DFT results

compound; method; minimum interfacial distance [angstrom]; interface dipole potential step ΔV [eV]
P63/mmc Ru(0001) on P42/nmc HfO2(101); r²SCAN+rVV10; 2.12; 0.588
P63/mmc Ti(10-10) on P212121 Ag2SiO3(011); r²SCAN+rVV10; 1.93; 0.172